## triclinic WThZnO₆ (P-1, triclinic)
DFT-HSE06 results
theoretical band gap: 4.19 eV